First-principles data

hydroxylated m-HfO$_2$(001) at a bridging OH coverage of 7.6 nm⁻², C atom (bonded to H and 2 C; one of 3 alike) of intact adsorbed pyridine, adsorbed at a surface density of 0.95 × 10¹⁴ per cm² by r2SCAN on r2SCAN+rVV10 geometries -> Bader charge of C (ground state) -0.02 e, Bader charge of C (with the core hole, counting its charge) -1.24 e, adsorbate's gain of Bader electrons with the core hole (which overstates the charge transfer) 0.13, range of the initial-state C 1s shifts over the like atoms (highest less lowest) 0.36 eV